DFT results

r2SCAN+rVV10 predicts that WMo3Te2Se4S2 (P3m1) has a volume per atom of 21.1 A^3/atom.